{"formula": "RbBeF₃ (rubidium beryllium fluoride)", "sg": "P2₁2₁2₁, #19", "xc": "r²SCAN", "remark": "signs depend on the cell's orientation", "second-harmonic coefficient (d14) [pm/V]": -0.01}
{"formula": "SiAsSe", "sg": "Pnna", "case": "holes", "xc": "HSE06 with spin–orbit coupling", "highest power factor over relaxation time (300 K) [×10¹⁰ W/(m K² s)]": 14, "highest power factor over relaxation time (600 K) [×10¹⁰ W/(m K² s)]": 20, "highest power factor over relaxation time (900 K) [×10¹⁰ W/(m K² s)]": 22}
{"formula": "AlTaO₄ (aluminum tantalum oxide)", "sg": "P2₁/c, #14", "xc": "r²SCAN", "mean phonon frequency (Al) [cm-1]": 372, "mean phonon frequency (Ta) [cm-1]": 173, "mean phonon frequency (O) [cm-1]": 487}
{"formula": "Na4CoO4", "sg": "P-1", "xc": "r2SCAN+U and HSE06", "static dielectric constant": 6.8}
{"formula": "BaGa2SiSe6", "sg": "P1", "xc": "r2SCAN+rVV10", "formation energy [eV/atom]": -1.05}
{"formula": "CaZn3O4", "sg": "Amm2", "case": "holes", "xc": "HSE06 with spin–orbit coupling", "Seebeck coefficient at 600 K (doping 1e+18 per cm³) [μV/K]": 773, "Seebeck coefficient at 600 K (doping 1e+19 per cm³) [μV/K]": 575, "Seebeck coefficient at 600 K (doping 1e+20 per cm³) [μV/K]": 379, "Seebeck coefficient at 600 K (doping 1e+21 per cm³) [μV/K]": 195}
{"formula": "ferroelectric CsH₂PO₄", "xc": "r²SCAN", "remark": "signs depend on the cell's orientation", "piezoelectric strain coefficient (d14) [pC/N]": -0.1, "piezoelectric strain coefficient (d16) [pC/N]": -2.0, "piezoelectric strain coefficient (d21) [pC/N]": -0.3, "piezoelectric strain coefficient (d22) [pC/N]": 1.5, "piezoelectric strain coefficient (d23) [pC/N]": -4.0, "piezoelectric strain coefficient (d25) [pC/N]": 5.8}
{"formula": "CaLaAlO₄ (calcium lanthanum aluminum oxide)", "sg": "I4mm, #107", "xc": "r²SCAN", "largest longitudinal e [C/m²]": 2.41, "largest longitudinal d [pC/N]": 19.4, "largest shear d [pC/N]": 20.3, "size of hydrostatic d [pC/N]": 3.9, "largest longitudinal g [mV m/N]": 89.1, "largest thickness coupling k2 [%]": 13.3}
{"formula": "CdSnAsP", "sg": "Cc", "case": "holes", "xc": "r2SCAN with spin–orbit coupling", "remark": "The undoped crystal's own electrons and holes change the coefficient by 10 μV/K or more up to 10¹⁸ per cm³ at 600 K and up to 10¹⁹ at 900 K, and the second set's often at heavier doping and lower temperature too. Those values, of which some even have their sign reversed, hang on the gap, and on giving electrons and holes the same relaxation time. r2SCAN usually makes a gap too narrow. HSE06 gives these bands a gap of 0.74 eV", "highest power factor over relaxation time (300 K) [×10¹⁰ W/(m K² s)]": 9.9, "highest power factor over relaxation time (600 K) [×10¹⁰ W/(m K² s)]": 33, "highest power factor over relaxation time (900 K) [×10¹⁰ W/(m K² s)]": 60}
{"formula": "neighborite (NaMgF₃)", "case": "p-type transport", "xc": "HSE06 with spin–orbit coupling", "remark": "The holes are so heavy that they may hop rather than move in bands, which the calculation assumes", "Seebeck coefficient at 300 K (doping 1e+18 per cm³) [μV/K]": 874, "Seebeck coefficient at 300 K (doping 1e+19 per cm³) [μV/K]": 676, "Seebeck coefficient at 300 K (doping 1e+20 per cm³) [μV/K]": 477, "Seebeck coefficient at 300 K (doping 1e+21 per cm³) [μV/K]": 280}
{"formula": "Cu₂MgSiS₄", "sg": "I4̄2m, #121", "case": "absolute temperature 300 K", "xc": "r²SCAN", "frequency below which heat is carried in 100 nm grains (50%) [cm-1]": 56, "frequency below which heat is carried in 100 nm grains (90%) [cm-1]": 159}
{"formula": "Ti₇NbN₈ (titanium niobium nitride)", "sg": "Fm3̄m, #225", "case": "XPS Nb 3d5/2 signal", "xc": "HSE", "binding energy from the Fermi level [eV]": 202.92}
{"formula": "CsAg(NO3)2", "sg": "C2/m", "case": "holes", "xc": "r2SCAN with spin–orbit coupling", "remark": "The holes are so heavy that they may hop rather than move in bands, which the calculation assumes", "Seebeck coefficient at 600 K (doping 1e+18 per cm³) [μV/K]": 829, "Seebeck coefficient at 600 K (doping 1e+19 per cm³) [μV/K]": 630, "Seebeck coefficient at 600 K (doping 1e+20 per cm³) [μV/K]": 432, "Seebeck coefficient at 600 K (doping 1e+21 per cm³) [μV/K]": 231}
{"formula": "MgCo₂V₂O₈ (magnesium cobalt vanadium oxide)", "sg": "C2/m, #12", "xc": "r2SCAN+U", "rms displacement along one axis at 298 K (Mg) [Å]": 0.079, "rms displacement along one axis at 298 K (Co) [Å]": 0.076, "rms displacement along one axis at 298 K (V) [Å]": 0.063, "rms displacement along one axis at 298 K (O) [Å]": 0.080}
{"formula": "CaVSbO₆", "sg": "P3̄1c, #163", "case": "p-type transport", "xc": "HSE06 with spin–orbit coupling", "Seebeck coefficient at 600 K (doping 1e+18 per cm³) [μV/K]": 845, "Seebeck coefficient at 600 K (doping 1e+19 per cm³) [μV/K]": 647, "Seebeck coefficient at 600 K (doping 1e+20 per cm³) [μV/K]": 448, "Seebeck coefficient at 600 K (doping 1e+21 per cm³) [μV/K]": 250}
{"formula": "KSb(PO4)2", "sg": "R-3", "case": "at 300 K", "xc": "r²SCAN", "lattice thermal conductivity (a) [W/(m K)]": 2.8, "lattice thermal conductivity (b) [W/(m K)]": 2.8, "lattice thermal conductivity (c) [W/(m K)]": 0.77}
{"formula": "PdO₂ (palladium oxide)", "sg": "P6₃mc, #186", "case": "absolute temperature 300 K", "xc": "r2SCAN+rVV10", "frequency below which heat is carried in 100 nm grains (50%) [cm-1]": 156, "frequency below which heat is carried in 100 nm grains (90%) [cm-1]": 295}
{"formula": "SrTaF₇ (strontium tantalum fluoride)", "sg": "P2₁/m, #11", "case": "free carriers (electrons)", "xc": "r2SCAN with spin–orbit coupling", "remark": "The electrons are so heavy that they may hop rather than move in bands, which the calculation assumes", "Seebeck coefficient at 600 K (doping 1e+18 per cm³) [μV/K]": -840, "Seebeck coefficient at 600 K (doping 1e+19 per cm³) [μV/K]": -641, "Seebeck coefficient at 600 K (doping 1e+20 per cm³) [μV/K]": -443, "Seebeck coefficient at 600 K (doping 1e+21 per cm³) [μV/K]": -242}
{"formula": "NaPdPS₄", "sg": "I4/mcm, #140", "xc": "r2SCAN with spin–orbit coupling", "remark": "The undoped crystal's own electrons and holes change the coefficient by 10 μV/K or more up to 10¹⁸ per cm³ at 900 K, and the second set's often at heavier doping and lower temperature too. Those values hang on the gap, and on giving electrons and holes the same relaxation time. r2SCAN usually makes a gap too narrow. HSE06 gives these bands a gap of 2.25 eV", "undoped carriers of each sign (900 K) [per cm³]": 5.1e+16}
{"formula": "Zn₈TeSe₇", "sg": "F4̄3m, #216", "case": "free carriers (electrons)", "xc": "r2SCAN with spin–orbit coupling", "highest power factor over relaxation time (300 K) [×10¹⁰ W/(m K² s)]": 1.4, "highest power factor over relaxation time (600 K) [×10¹⁰ W/(m K² s)]": 3.8, "highest power factor over relaxation time (900 K) [×10¹⁰ W/(m K² s)]": 6.9}
{"formula": "YBi₂O₄Cl", "sg": "P4/mmm, #123", "xc": "r²SCAN", "rms displacement at 298 K (Cl, c) [Å]": 0.137, "rms displacement at 298 K (Cl, perpendicular to c) [Å]": 0.129}
{"formula": "SrCa3S4", "sg": "Cmmm", "case": "at 600 K", "xc": "r²SCAN", "median free path (heat carriers) [nm]": 22, "median speed (heat carriers) [km/s]": 3.2, "median lifetime (heat carriers) [ps]": 7.0}
{"formula": "pyrite-type GeN₂", "sg": "Pa3̄, #205", "xc": "r²SCAN", "mean longitudinal polar phonon [meV]": 82}
{"formula": "Zn2AlAsO6", "sg": "C2/c", "case": "holes", "xc": "HSE06 with spin–orbit coupling", "Seebeck coefficient at 600 K (doping 1e+18 per cm³) [μV/K]": 811, "Seebeck coefficient at 600 K (doping 1e+19 per cm³) [μV/K]": 613, "Seebeck coefficient at 600 K (doping 1e+20 per cm³) [μV/K]": 414, "Seebeck coefficient at 600 K (doping 1e+21 per cm³) [μV/K]": 215}